Simulation summary

Task: estimate the DFT (r2SCAN) result for LaSi3N5 (P212121, orthorhombic).
Answer: energy above the convex hull 0.0 meV atom⁻¹, cohesive energy 6.13 eV/atom and crystallographic density Dx 4.56 g/cm^3